r2SCAN run on Mo3MnGa2C2 [P3m1], neutral N interstitial, 32-atom cell, from the pure elements finished: E_form = 0.45 eV